- Al3Tl6AgMg2Ca3 [F222, No. 22]: DFT-PBEsol volume 24.8 Å3/atom
- NiPd3Ca2As4 [P-4m2, No. 115]: DFT-PBEsol near-Fermi-level density of states (DOS, window half-width ≈ 0.4 eV) 0.513 states/eV per atom